Calculated properties

With hybrid DFT (HSE06), we obtain for an O vacancy with added N near the interface of amorphous Al2O3 on ZnO(11-20) (0.5 Å into the amorphous Al2O3 from interface 1) (remark: one site in one model; the glass itself may hold the carrier; includes a wider rearrangement of the stack; this method missed its lab check) an E_t − E_v (+3/+2), ZnO of 0.80 eV and an E_t − E_v (+2/+1), ZnO of 0.89 eV.

Calculations on intact adsorbed Y(EtCp)3 on α-cristobalite SiO2(101) slab with single (Q3) silanols at a coverage of 4.9 nm⁻² (coverage 0.61 × 10¹⁴ cm⁻²) with r2SCAN on r2SCAN+rVV10 geometries yield a ΔE_vac relative to the adsorbate-free surface of -0.18 eV.

With DFT (r2SCAN), we obtain for Ar solute at the (10-12)[1-210] symmetrical tilt grain boundary in hcp Ru (1 solute atom per 0.69 nm²) (remark: only its sign was checked against measurements) a free-surface minus interface segregation energy per solute atom (Rice-Wang, negative = embrittling), with the most stable site on either fracture surface of -7.52 eV and a ΔW_sep per unit area with the solute on its preferred fracture surface, at the most stable site of -1.76 J/m^2.

Calculations on an In atom (bonded to 5 O; 2.66 Å from the defect) at interstitial H (charge +1; as a hydroxyl; nearest metals In at 2.5 Å, In at 2.6 Å, In at 2.7 Å, In at 2.8 Å and In at 2.9 Å) in amorphous In2O3 with DFT (r2SCAN) (remark: such values missed their lab check, which had only other elements; a learned potential made the glass; the sign means little, as η is near 1) yield an indium-115 quadrupolar coupling C_Q of -183 MHz and an asymmetry parameter of the nuclear quadrupole interaction of 0.91.

Calculations on substitutional Mn on the Nb site at the 1/2⟨111⟩ 71° mixed dislocation in Nb in Im-3m (slip vector 1/2⟨111⟩ on (110), line sense along ⟨111⟩, one defect per 8.5 Å of dislocation length) with r2SCAN on PBEsol geometries (remark: this method missed its lab check in other metals) yield a binding energy to the dislocation (positive = attractive) of 0.53 eV.

Calculations on a surface Ni atom (bonded to 4 Si, and to 2 C of the adsorbate; 0.2 Å above the adsorbate-free surface's top heavy atom) beside reacted Pt(MeCp)Me3 (split into C2H6Pt (on Ni and Si), C6H7 (on Ni and Si) and CH3 (on Si)) on bare NiSi(010), in the setting Pnma, whose b is the shortest axis (coverage 0.89 per nm²) with r2SCAN on r2SCAN+rVV10 geometries (remark: the thin slab distorts; the surface is metastable, as it has a lower form; other products may be lower) yield a Ni Bader charge (ground state) of -0.39 e and a net Bader charge of the core-ionized nickel atom, core-hole charge included of -0.01 e.

With DFT (r2SCAN), we obtain for polar orthorhombic (Pca21) ZrO2 with Sr on 6.25% of the cation sites and compensating vacancies on 3.12% of the O sites (clamped to the polar phase's (001) plane at -2% biaxial strain, in its own lowest orientation, one quasi-random Zr30Sr2O62 cell) (remark: not checked against measurements) a smallest pseudocubic lattice constant of 4.977 angstrom, a length of the middle pseudocubic axis of 5.203 angstrom and a longest pseudocubic lattice parameter of 5.334 angstrom.

Calculations on gaseous SiF3(iPr-amd) (name: (N,N'-diisopropylacetamidinato)trifluorosilane) with ωB97M-V//ωB97X-D3(BJ) (remark: not checked against measurements; the ion is at best metastable) yield a vertical detachment energy of the anion of 1.33 eV.

With hybrid DFT (HSE06), we obtain for vanadium incorporated on the titanium sublattice in tetragonal SrTiO3 in I4/mcm (charge -1, spin 1, about C1 symmetry, nucleus: Ti with 6 O at 1.85 to 2.04 Å, 3.87 Å from the atom with the most spin) (remark: hardly checked against measurements for such a metal; some of the distortion may be the host's own) a principal titanium-47 hyperfine parameter closest to zero of 0.98 MHz, a principal value of A(⁴⁷Ti) with the second-largest magnitude of 1.30 MHz, a ⁴⁷Ti principal hyperfine coupling constant (largest in magnitude) of 1.33 MHz and a core-polarization contribution to the ⁴⁷Ti isotropic hyperfine coupling of 0.71 MHz.

Calculations on an O atom (bonded to 2 In and 1 Zn; 3.56 Å from the defect) at interstitial H (charge +1; as a hydroxyl; nearest metals Ga at 2.4 Å, In at 2.6 Å, Zn at 2.9 Å, In at 3.1 Å and In at 3.2 Å) in amorphous In-Ga-Zn oxide (In:Ga:Zn = 5:1:6) with HSE06 on r2SCAN geometries (remark: such values missed their lab check; a learned potential made the glass) yield a C_Q(¹⁷O) of 4.92 MHz.

Calculations on Hg on C's site in C in Fd-3m (charge +1, spin 3/2, about Td symmetry, nucleus: C with 4 C at 1.52 to 1.54 Å, 3.66 Å from the atom with the most spin, mean of 12 alike) with DD-PBE0 on HSE06 geometries yield a ¹³C Fermi contact term a of 2.21 MHz, a dipolar ¹³C hyperfine coupling constant T (A∥ = a_iso + 2T) of 0.57 MHz and a net spin within the atom's Voronoi cell of 0.010 electrons.

Calculations on Ca on Ga's site next to a vacancy of O in beta-Ga2O3 in C2/m (on the Ga site with 4 O neighbours at a mean 1.84 Å and the O site with 3 Ga neighbours at a mean 1.91 Å, net spin 1 μB at charge +2 and 0 μB at charge +1, in a metastable form at charge +1) with HISS (remark: such values missed their lab check) yield a vertical transition energy for radiative electron capture, initial charge state +2 of 2.70 eV.

Calculations on a regular Si–O bond near the nitrided SiO2/Si(001) interface (0.9 Å into the amorphous SiO2 from interface 1, total charge 0, reaction: among the atoms of Si-O + HF, a step that breaks F-H and forms Si-F and O-H) with r2SCAN+rVV10 (remark: one path at one site in one model; a more direct path may be much lower; not checked against measurements) yield an activation energy of the forward reaction of 1.62 eV and an energy of the transition state relative to the final state of 0.63 eV.

Calculations on Co(acac)3 adsorbed on Si-terminated CoSi2(111) precovered with 2.0 acac per nm² (1.49 nm² cell, acac: acetylacetonate) with rev-vdW-DF2 (remark: this method missed its lab check on clean surfaces) yield a ΔE_ads (negative for stable adsorption) of -0.92 eV.

With HSE06 on r2SCAN geometries, we obtain for an O atom (bonded to 3 In and 1 Zn; 3.99 Å from the defect) at an O vacancy holding two H (charge +2; as one H on metal and a hydroxyl; the missing O was bonded to 1 In, 1 Ga and 2 Zn; nearest metals Zn at 2.0 Å, Zn at 2.0 Å, In at 2.2 Å, Ga at 2.4 Å and Zn at 3.4 Å) in amorphous 1:1:2 indium-gallium-zinc oxide (remark: such values missed their lab check; a learned potential made the glass) a C_Q(¹⁷O) of -2.73 MHz.

With optB88-vdW//rev-vdW-DF2, we obtain for the reaction 1/2 Co2(CO)8(g) + 4 H2O2(g) → Co(s) + 4 CO2(g) + 4 H2O(g) (remark: this method missed its lab check, putting depositions too far uphill) an electronic energy of reaction of -13.49 eV, a ΔG at 200 °C with each gas at 1 bar of -15.54 eV, a ΔG at 300 °C with each gas at 1 bar of -15.96 eV and a ΔG at 400 °C with each gas at 1 bar of -16.36 eV.

Calculations on the gas-phase abstraction Cu(dmap)2 + OH → Cu(CH3N(CH3)CH2C(CH3)O)(dmap) + H2O (dmap: 1-dimethylamino-2-propoxide) with ωB97X-D3(BJ) yield an internuclear separation of the reacting C–H bond in the first reactant of 1.12 angstrom, a MBO of the reacting C–H bond in reactant 1 of 0.91, a Hirshfeld charge q_Cu in reactant 1 of 0.57 e and a q(C) at the reaction center of reactant 1 (Hirshfeld) of -0.01 e.

Calculations on a substitutional magnesium impurity in diamond-cubic Ge (at the measured lattice, charge -2, Td symmetry, local vibrational mode: the only one, 3-fold degenerate) with DFT (PBEsol) (remark: the cell may be too small) yield an ω_harm (64-site cell, 1 k-point) of 365 1/cm.

Calculations on the band of the Mo-C stretch of CH3 bonded to In and Mo (one mode per cell) at the reacting site after the step InMe3 → InMe2* + Me* on clean (110) surface of molybdenum (slab model with a cell area of 1.1 nm²) with r2SCAN+rVV10 (remark: not checked against measurements; the product may have lower forms) yield an IR intensity per cell from the dynamic dipole normal to the surface of 5.5 km/mol.

With DFT (r2SCAN), we obtain for a vacancy of Ga next to a vacancy of P in zinc-blende GaP in F-43m (charge 0) (remark: such values missed their lab check, which had only other elements; one k-point can split like atoms by about 0.3 eV) a P 2p binding-energy shift from the defect-free crystal in the initial-state approximation (average of 3 atoms 2.7 Å from the defect center) of -0.92 eV, a Ga 2p binding-energy shift from the defect-free crystal in the initial-state approximation (average of 3 atoms 3.4 Å from the defect center) of 0.86 eV, a Ga 2p binding-energy shift from the defect-free crystal in the initial-state approximation (average of 6 atoms 4.0 Å from the defect center) of -0.28 eV, a Ga 2p binding-energy shift from the defect-free crystal in the initial-state approximation (average of 3 atoms 4.7 Å from the defect center) of -0.36 eV and a P 2p binding-energy shift from the defect-free crystal in the initial-state approximation (average of 2 atoms 4.9 Å from the defect center) of 0.40 eV.

Calculations on Mn substituted on the Al site at the Al3Sc (L1₂) Σ11 (113)[1-10] symmetric tilt boundary (number of solute atoms per unit GB area = 0.9 nm⁻²) with DFT (PBEsol) yield a local magnetic moment on the Mn solute of 3.18 μ_B.

With r2SCAN+rVV10, we obtain for a surface W atom (bonded to O and 10 W, and to O of the adsorbate; 1.0 Å below the adsorbate-free surface's top heavy atom; one of 2 alike) beside the adsorbed product of the step MoO2Cl2 → MoO2Cl* + Cl* on W(110) with one threefold-site O atom per two top-layer W atoms (2×1 periodicity) (coverage 0.88 × 10¹⁴ cm⁻²) (remark: the product may have lower forms) a d_W-O of 2.12 angstrom, a min. W-W bond distance of 2.64 angstrom, a longest W–W bond of 3.31 angstrom and a length of the W-O bond to the adsorbed species of 2.04 angstrom.

Calculations on the polar orthorhombic Pca21 phase of Hf0.5Zr0.5O2 with selenium on 1.56% of the anion sites (no applied stress, one quasirandom Hf16Zr16O63Se supercell, single-domain homogeneous reversal, Pbcm-mediated, O crossing from one side of the cation planes to the other) with DFT (LDA) (remark: not checked against measurements) yield a ferroelectric switching barrier of 127.9 meV per formula unit, an energy difference between the reversed and initial states at fixed dopant positions of 0.5 meV per formula unit and a ferroelectric polarization P_s along c, half of the total reversal 2P_s of 65.2 μC/cm².

With HSE06 ΔSCF on r2SCAN geometries, we obtain for a Zn atom (neighbours O at 1.90, 2.07 and 2.08 Å; H at 1.57 Å; nearest metal In at 3.07 Å; 1.57 Å from the defect) at an O vacancy holding one H (charge -1; as H on metal; the missing O was bonded to 3 In and 1 Zn; nearest metals In at 2.0 Å, In at 2.0 Å, Zn at 2.3 Å, In at 2.7 Å and Zn at 3.2 Å) in amorphous 4:2:3 indium-gallium-zinc oxide (remark: not checked against measurements; a learned potential made the glass; it may ionize in a larger cell; metals trap two of the electrons, and in HSE06 such forms are almost never as stable as charge +1; without the cell's charged background, about 0.2 eV higher per unit of positive charge) a XPS chemical shift ΔE_b of the Zn 2p level relative to its mean in the defect-free film of -0.25 eV.